Crystal, Theory, Remark, Result
tetragonal Th2N2Te(101) with a triclinic Fe3Al2Si3(001) overlayer, r²SCAN+rVV10, -, W_sep 2.20 J/m^2; minimum distance across the interface d_min 1.91 Å; interface dipole barrier 2.22 eV
NbN(100) contact to 1L-WSSe (S side down), r²SCAN+rVV10 with HSE06 band edges, "this method failed a lab check: a barrier's change between two contacts, against spectra", n-SBH 0.43 eV; p-SBH 1.50 eV